First-principles data

Crystal	Space group	Case	Theory	Result	experiment
LiAuCl2	P4/mmm	-	PBE	volume 18.9 Å³ per atom	-
TiAs	F-43m	-	PBEsol	energy of formation -0.23 eV per atom	TiAs (P63/mmc): formation enthalpy = -35.8 kcal/mol (298 K)
PtOS	P4/nmm	lattice fixed to that of ZrOS	PET-OMat-S (machine-learned potential)	lowest optical phonon at the zone centre (negative if imaginary) -339.0 cm⁻¹	-
ordered Hf0.75Zr0.25O2	P-4m2	-	PBE	mean electron mass 0.98 electron masses	-
NiPt	P-6m2	uniaxially strained by +1.2% along [0001]	r2SCAN	calculated band gap 0.00 eV	unstrained Pt0.5Ni0.5 (alloy, disordered fcc, Fm-3m): band gap = 0 eV (a metal, no gap)
ordered Sn0.25Ge0.25Si0.5O2	Pmmm	-	rigid-ion Morse (force field)	volume 9.5 Å³ per atom	-
Sc2In2AlN5	R3m	-1.2% biaxial strain in the (0001) plane	PBEsol	calculated band gap 0.84 eV	-
CdIn2Se4	I-42m	(001) in-plane biaxial strain of +1.2%	PBEsol	calculated band gap 0.67 eV	unstrained CdIn2Se4 (α, P-42m): band gap = 1.55 eV (indirect, photoconductivity)
Li2GeTeO6	R3	(11-20) in-plane biaxial strain of -1.5%	LDA	mean electron mass 0.56 electron masses	-
Mg4CePtAg2	R-3m	-	PET-OMat-S (machine-learned potential)	elastic constant C44 12.55 GPa	-
ordered HfSn0.5Ge0.5O4	Cm	-	GW (G0W0@PBE)	calculated band gap 4.35 eV	-
Ta4Mo2RuCo	R-3m	+2% biaxial strain in the (0001) plane	r2SCAN	net moment 0.15 μB per atom	-
K2SeCl3I3	R3m	pressurized to 2 GPa	PBEsol	volume 30.2 Å³ per atom	-
Ag6CS	P-6m2	-	PET-OMAD-S (machine-learned potential)	energy of formation 0.68 eV per atom	-
ZrMoP2	Imm2	-	PET-OMAD-S (machine-learned potential)	volume 15.9 Å³ per atom	-
W2ReO9	Cmmm	-	PBEsol	density of states within about 0.4 eV of the Fermi level 0.138 states/eV per atom	-